Calculated properties

## Si(100)-(2×1) with two H per dimer, one on each dimer atom, reaction Si-H* + Hf(NEtMe)4 → Si-NEtMe* + HfH(NEtMe)3 (Hf(NEtMe)4 = tetrakis(ethylmethylamido)hafnium), A = 1.18 nm² per cell
rev-vdW-DF2//r2SCAN+rVV10 results
remark: r2SCAN+rVV10 missed its lab check on barriers; a higher saddle may lie on the way; an unconfirmed saddle; crowded by its periodic images
activation barrier from the adsorbed state: 0.98 eV
ΔE‡ relative to the separated reactants: 0.23 eV

## SiO2(101) (α-cristobalite, 4.9 F/nm²), etch step (*O)3SiF + Cl(g) → (*O)2SiClF + *O• (Cl• breaking the Si-O back bond, from the Si side), simulation cell of 1.63 nm²
RPBE//r2SCAN+rVV10 results
remark: r2SCAN+rVV10 missed its lab check on barriers; a lower path may exist; semilocal DFT tends to lower or remove radicals' barriers
activation energy from the adsorbed state: 1.14 eV
reverse barrier: 0.13 eV
overall activation energy (maximum energy increase from any state to any subsequent state): 1.28 eV